TlTaSe3 in Pnma, (010) surface, 5.4 Å film / HSE06 / electron affinity: 4.6 eV
Sr2MgAu, (110) film, about 8 Å thick (on the ordered crystal's own axes), with Cu for the outermost Au / WC (remark: doubtful) / density of states within about 0.2 eV of the Fermi level: 0.876 states/eV per atom